rhombohedral TaNbO3F3 (space group No. 160) was studied in r²SCAN, where its density equals 5.04 g/cm³, its cohesive energy equals 6.39 eV/atom and its states at Fermi level equals 0.232 per eV per atom.
BiC2H2TeCl (space group P3) was studied in HSE (remark: without spin-orbit coupling), where its computed band gap equals 0.46 eV.
Within r²SCAN, Cs2TlIBr2 (space group P-3m1) is found to have an energy of formation of -1.57 eV/atom.
hexagonal Mg3As2I12 (space group No. 177) was studied in r2SCAN with independent particles and HSE06's gap, where absorption reaches 1 per μm, where its photon energy at which absorption reaches 1 per μm equals 3.65 eV.
Within r²SCAN, cubic Tl2GaTi(AsO4)3 (space group No. 198) is found to have an energy of formation of -1.72 eV/atom.
cubic WFeGe (space group No. 216) (temperature: 900, bands: hse06, carriers: holes, doping: 19) was studied in AMSET without the carriers' screening of phonons (r2SCAN's bands fitted to HSE06's, with spin-orbit coupling), where its Seebeck coefficient with 10¹⁹ holes per cm³ at 900 K by AMSET equals 536 μV/K, its peak power factor with holes at 900 K by AMSET equals 164.5 μW/(cm K²), its peak power factor with holes at 900 K by AMSET along the best axis equals 164.5 μW/(cm K²), its ratio of the best axis's peak power factor with holes at 900 K by AMSET to the worst axis's at that doping equals 1.0 and its peak figure of merit with holes at 900 K for an assumed lattice equals 3.69.
ZnCrO4 (space group Cmcm) was studied in r²SCAN, where its energy of formation equals -1.77 eV/atom.
4H-SnSe2 (space group P63mc) was studied in G₀W₀@r2SCAN (with r2SCAN's spin-orbit coupling added), where its computed least direct gap by G0W0 with spin-orbit coupling equals 1.53 eV and its computed excess of the least direct gap over the band gap by G0W0 with spin-orbit coupling equals 0.30 eV.
Within Meep, on r2SCAN+rVV10 with the gap of HSE06, CdZn3Sb8O16 (space group C2) is found to have a wire-grid extinction ratio at 193 nm of 40.2 dB and a wire-grid transmittance at 193 nm of 28 %.
tetragonal ThPt2CdBi2 (space group No. 122) was studied in r2SCAN+rVV10, where its energy of formation equals -0.63 eV/atom.
Within HSE, RaMnO3 (space group P63/mmc) is found to have a computed band gap of 4.00 eV.
Within r²SCAN, the (113) surface of OsBeGe (space group P4/nmm) is found to have a work function of 4.80 eV.
The (010) surface of CsHgScTe3 (space group Cmcm) was studied in r²SCAN, where its surface energy equals 0.22 J/m2.
Within r2SCAN+rVV10, orthorhombic ordered In0.5Ga0.5N (space group No. 26) is found to have an energy of formation of -0.40 eV/atom.
Within r2SCAN+rVV10, rhombohedral NaSnS2 (space group No. 166) is found to have a density of 3.95 g/cm³, an energy above competing phases of 88 meV/atom, a cohesive energy of 3.52 eV/atom and a states at Fermi level of 0.55 per eV per atom.
monoclinic CrTiSbO6 (space group No. 13) was studied in PBEsol+U (remark: without LO-TO splitting), where its top optical phonon equals 735 cm-1.